Calculated properties

r2SCAN+U run on CoSb(PO4)2 in P-1 finished: unsigned on-site spin magnetic moment (Co, w/ SOC) = 2.55 μ_B
r2SCAN+U run on NiSbF5 in P-1 finished: unsigned on-site spin magnetic moment (Ni, w/ SOC) = 1.74 μ_B
r²SCAN run on Ba2ClCu2O8Pb2Ta in P4/mmm finished: unsigned on-site spin magnetic moment (Cu, w/ SOC) = 0.53 μ_B
r2SCAN+rVV10 run on FePdTe4 in P2/m finished: unsigned on-site spin magnetic moment (Fe, w/ SOC) = 2.67 μ_B
r2SCAN+rVV10 run on Br6Li2Np in P-31c finished: unsigned on-site spin magnetic moment (Np, w/ SOC) = 2.82 μ_B
r²SCAN run on FeNbTa in I4mm finished: unsigned on-site spin magnetic moment (Ta, w/ SOC) = 0.28 μ_B, unsigned on-site spin magnetic moment (Nb, w/ SOC) = 0.35 μ_B, unsigned on-site spin magnetic moment (Fe, w/ SOC) = 1.94 μ_B, total spin moment (SOC included) = 0.82 μB per formula unit
r2SCAN+U run on Cs2PuO2F4 in C2/m finished: unsigned on-site spin magnetic moment (Pu, w/ SOC) = 1.53 μ_B, total spin moment (SOC included) = 1.87 μB per formula unit
r²SCAN run on Fe2La3Sn4 in C2/m finished: unsigned on-site spin magnetic moment (Fe, w/ SOC) = 2.85 μ_B
r2SCAN+rVV10 run on KHgPuS3 in Cmcm finished: unsigned on-site spin magnetic moment (Pu, w/ SOC) = 4.60 μ_B, total spin moment (SOC included) = 4.86 μB per formula unit
r²SCAN run on Ti4Au2In5 in P2/m finished: unsigned on-site spin magnetic moment (Ti, w/ SOC) = 0.78 μ_B
r²SCAN run on MnAlCm3S7 in P6_3 finished: unsigned on-site spin magnetic moment (Mn, w/ SOC) = 4.19 μ_B, size of the spin moment μS per curium atom with spin-orbit interaction included = 6.54 μ_B
r2SCAN+rVV10 run on Na2YNpSe4 in P2/m finished: unsigned on-site spin magnetic moment (Np, w/ SOC) = 3.56 μ_B
r²SCAN run on Sr2ZnReO6 in P21/c finished: unsigned on-site spin magnetic moment (Re, w/ SOC) = 0.40 μ_B, total spin moment (SOC included) = 0.95 μB per formula unit
r2SCAN+U+rVV10 run on Cl5InMnPb in C2/c finished: unsigned on-site spin magnetic moment (Mn, w/ SOC) = 4.34 μ_B
r2SCAN+U run on CrF6HgTl in P312 finished: unsigned on-site spin magnetic moment (Cr, w/ SOC) = 2.41 μ_B
r2SCAN+rVV10 run on Cl6HgNpSn in P312 finished: unsigned on-site spin magnetic moment (Np, w/ SOC) = 2.75 μ_B, total spin moment (SOC included) = 2.87 μB per formula unit
r²SCAN run on Cu4MnTe4 in I-42m finished: unsigned on-site spin magnetic moment (Mn, w/ SOC) = 4.03 μ_B, total spin moment (SOC included) = 3.67 μB per formula unit
r²SCAN run on CrNi14W in P4/mmm finished: unsigned on-site spin magnetic moment (Cr, w/ SOC) = 2.64 μ_B, total spin moment (SOC included) = 2.79 μB per formula unit
r²SCAN run on BiMn4Pd15 in P4/mmm finished: unsigned on-site spin magnetic moment (Mn, w/ SOC) = 4.18 μ_B
r²SCAN run on VWAs4 in Cm finished: unsigned on-site spin magnetic moment (V, w/ SOC) = 0.68 μ_B, total spin moment (SOC included) = 0.74 μB per formula unit
r2SCAN+rVV10 run on Na3OsBr8 in C222 finished: unsigned on-site spin magnetic moment (Os, w/ SOC) = 1.53 μ_B, total spin moment (SOC included) = 0.14 μB per formula unit
r²SCAN run on Al2AuCr in P4/mmm finished: unsigned on-site spin magnetic moment (Cr, w/ SOC) = 3.00 μ_B
r2SCAN+U run on Br8CePu2 in Cm finished: unsigned on-site spin magnetic moment (Ce, w/ SOC) = 1.12 μ_B, unsigned on-site spin magnetic moment (Pu, w/ SOC) = 5.02 μ_B
r2SCAN+rVV10 run on Cl4InPu in C2/c finished: unsigned on-site spin magnetic moment (Pu, w/ SOC) = 4.52 μ_B, total spin moment (SOC included) = 4.85 μB per formula unit